Calculated properties

crystal & symmetry & method & mean Al–neighbor distance (2 nearest neighbors) [Å] \\
\hline
Al3InN2PAs & P1 & DFT-r2SCAN & 1.928 \\